Computed values

formula & space group & theory & remark & result \\
\hline
CaGa2S4 & P21/c & r2SCAN + SOC & - & valence-band spin splitting Δv 0.00 meV; k-linear spin-splitting coefficient of the valence band 0.00 eV Å; conduction-band spin splitting 0.00 meV; linear spin-splitting coefficient of the conduction band 0.00 eV Å \\
Mn2GaCr3S8 & R-3m & DFT (r2SCAN) & - & calculated bandgap 1.11 eV \\
Ti4Ru3Cu & Pmmm & DFT (r2SCAN) & metallic, and in good metals electrons carry most of the heat & Pugh's ratio B/G 2.63; longitudinal wave velocity 6.17 km/s; S-wave velocity VS 3.10 km/s; average sound velocity 3.48 km/s; Debye temperature θD 426 K; κ_min 1.2 W/m-K \\
MgZn2Cr3O8 & R-3m & r2SCAN+U & - & product of resistivity and electron mean free path along the least favourable axis 131 ×10⁻¹⁶ Ω m²; degree of transport spin polarisation 100 % \\